r2SCAN+U gives double perovskite Ca2FeSbO6 a volume of 11.7 Å³/atom.